Within HSE, Ni in an interstitial position (Ni(i)) in monoclinic As2Se3 (remark: a lower state may be missing; less sure for a partly filled d or f shell; this method missed its lab check) is found to have a (2+/+) defect level above the top of the valence band of 0.53 eV, a (2+/+) defect level below the bottom of the conduction band of 1.51 eV, a (+/0) defect level above the top of the valence band of 1.37 eV and a (+/0) defect level below the bottom of the conduction band of 0.66 eV.

Within r²SCAN, densified a-SiO2 with one extra La atom (average of the lowest-energy sites of the cells) (remark: not checked against measurements; the glass is a bond-switching model) is found to have a (3+/+) defect level above the top of the valence band of 2.63 eV and a (+/0) defect level above the top of the valence band of 5.08 eV.

A C-on-O substitution (C(O)) in HfO2 in Pca2_1 (4-coordinate O site, mean O–Hf bond length 2.18 Å, spin-only moments 0 μB (charge +2) and 1 μB (charge +1), charge +1 in a higher-lying local minimum) was studied in HSE (remark: it has rearranged away from the named sites), where its (2+/+) defect level above the top of the valence band equals 4.51 eV and its (2+/+) defect level below the bottom of the conduction band equals 1.58 eV.

An Al-on-Si substitution paired with a B-on-Si substitution (Al(Si)–B(Si)) in 4H-SiC in P6_3mc (lowest-energy structure taken separately for each charge) was studied in r²SCAN (remark: the pair may not be bound; its two charges lie on unlike sites or axes; not checked against measurements), where its (-/2-) defect level above the top of the valence band equals 0.76 eV, its pressure derivative of the (-1/-2) level position above the valence-band maximum equals -13 meV/GPa and its pressure coefficient of EC − ε(-1/-2) equals 16 meV/GPa.

Within DD-RSH-CAM, Sc on Zn's site in MgZnSe2 in P-4m2 (an ordered alloy) (remark: less sure for a partly filled d or f shell; this method missed its lab check) is found to have a (+/0) defect level above the top of the valence band of 3.27 eV and a (+/0) defect level below the bottom of the conduction band of 0.48 eV.

An Ag-on-Nb substitution (Ag(Nb)) in ferroelectric NbLiO3 in R3c was studied in r2SCAN with HSE06 band edges (remark: less sure for a partly filled d or f shell; the host's gap is unsure), where its (3-/4-) defect level above the top of the valence band equals 3.14 eV and its (3-/4-) defect level below the bottom of the conduction band equals 1.89 eV.

Within r²SCAN, S on N's site in wurtzite AlN in P63mc (net spin 0 μB at charge +1 and 1 μB at charge 0) (remark: this method missed its lab check) is found to have a (+/0) defect level above the top of the valence band of 4.66 eV and a (+/0) defect level below the bottom of the conduction band of 0.25 eV.

C on Si's site next to Hf on Si's site in beta-Si3N4 in P63/m (net spin 1 μB at charge -1 and 0 μB at charge -2) was studied in DD-r2SCAN (remark: it has rearranged away from the named sites), where its (-/2-) defect level above the top of the valence band equals 4.51 eV and its (-/2-) defect level below the bottom of the conduction band equals 2.44 eV.